{"formula": "monoclinic Ca2Pd2GaSn3", "sg": "Cm, no. 8", "xc": "r2SCAN meta-GGA", "mean Ga-site bond distance (CN = 7) [angstrom]": 2.899}